PBEsol on HSE06 geometries predicts that the P–Mg complex (P_Si–Mg_Si) in 4H-silicon carbide (space group P63mc) (4H polytype, charge 0, spin 1/2, on the quasi-cubic site of Si and the quasi-cubic site of Si, about C1 symmetry, nucleus: Si with 4 C at 1.87 to 1.89 Å, 1.87 Å from the atom with the most spin) (remark: the isotropic part lacks core polarization) has a ²⁹Si Fermi contact term of 15.8 MHz and an A_dip(²⁹Si) (A∥ = A_iso + 2A_dip) of 0.08 MHz.
r²SCAN on HSE06 geometries predicts that the Na–Zn complex (Na_i–Zn_Si) in silicon (charge 0, spin 1/2, about Cs symmetry, nucleus: Si with 4 Si at 2.35 to 2.36 Å, 3.75 Å from the atom with the most spin, mean of 2 alike) (remark: probably depends on the cell's size; the isotropic part lacks core polarization) has a ²⁹Si Fermi contact term of -16.5 MHz and an A_dip(²⁹Si) (A∥ = A_iso + 2A_dip) of -4.80 MHz.